[DFT-r2SCAN] Cu2AgAu4 (Pbam): distance between the nearest copper and gold atoms = 2.63 Å, distance between the nearest copper and silver atoms = 2.73 Å
[r²SCAN+U] orthorhombic Ce3O7Pu (Cmcm, No. 63): distance between the nearest plutonium and oxygen atoms = 2.22 Å, distance between the nearest cerium and oxygen atoms = 2.31 Å
[r²SCAN+rVV10] NaAg2Br3 (I4/mmm): distance between the nearest silver and bromine atoms = 2.86 Å, distance between the nearest sodium and bromine atoms = 2.89 Å
[DFT-r2SCAN] rhombohedral Li2NpO6Pd (R3, No. 146): distance between the nearest lithium and oxygen atoms = 1.98 Å, distance between the nearest palladium and oxygen atoms = 1.99 Å, distance between the nearest neptunium and oxygen atoms = 2.05 Å
[DFT-r2SCAN] orthorhombic AlBa2InO5 (Imma, No. 74): distance between the nearest aluminum and oxygen atoms = 1.75 Å, distance between the nearest indium and oxygen atoms = 2.13 Å, distance between the nearest barium and oxygen atoms = 2.66 Å
[DFT-r2SCAN] Ca3Pt3CuAs4 (Pmmm): distance between the nearest platinum and arsenic atoms = 2.40 Å, distance between the nearest copper and arsenic atoms = 2.52 Å, distance between the nearest calcium and arsenic atoms = 3.13 Å, distance between the nearest calcium and platinum atoms = 3.13 Å
[DFT-r2SCAN] hexagonal SnYb2 (P63/mmc, No. 194): distance between the nearest ytterbium and tin atoms = 3.07 Å, minimum Yb–Yb interatomic distance = 3.42 Å
[r²SCAN+rVV10] CsRb2ScCl6 (P21/c): distance between the nearest scandium and chlorine atoms = 2.49 Å, distance between the nearest rubidium and chlorine atoms = 3.20 Å, distance between the nearest cesium and chlorine atoms = 3.32 Å
[DFT-r2SCAN] Sc4Pt3 (R-3): distance between the nearest scandium and platinum atoms = 2.71 Å
[DFT-r2SCAN] monoclinic AgIr4S8 (C2/m, No. 12): distance between the nearest iridium and sulfur atoms = 2.30 Å, distance between the nearest silver and sulfur atoms = 2.48 Å
[DFT-r2SCAN] monoclinic Co2Fe5Ni3 (C2/m, No. 12): distance between the nearest iron and nickel atoms = 2.38 Å, distance between the nearest iron and cobalt atoms = 2.43 Å
[DFT-r2SCAN] tetragonal BBaIr2P (I4mm, No. 107): distance between the nearest iridium and boron atoms = 2.14 Å, distance between the nearest iridium and phosphorus atoms = 2.34 Å, distance between the nearest barium and phosphorus atoms = 3.31 Å
[DFT-r2SCAN] monoclinic Mg4PdSn (C2/c, No. 15): distance between the nearest magnesium and palladium atoms = 2.64 Å, distance between the nearest magnesium and tin atoms = 2.98 Å
[r²SCAN+rVV10] monoclinic UH8C14O6 (C2/m, No. 12): distance between the nearest hydrogen and carbon atoms = 1.08 Å, distance between the nearest carbon and oxygen atoms = 1.27 Å, minimum C–C interatomic distance = 1.38 Å, distance between the nearest uranium and oxygen atoms = 1.78 Å
[DFT-r2SCAN] tetragonal Ag6MgSb (P4/mmm, No. 123): minimum Ag–Ag interatomic distance = 2.86 Å, distance between the nearest magnesium and silver atoms = 2.93 Å, distance between the nearest silver and antimony atoms = 2.95 Å
[DFT-r2SCAN] hexagonal Mg4PtRhSi2 (P-6m2, No. 187): distance between the nearest platinum and silicon atoms = 2.44 Å, distance between the nearest rhodium and silicon atoms = 2.44 Å, minimum Mg–Mg interatomic distance = 2.79 Å, distance between the nearest magnesium and platinum atoms = 2.84 Å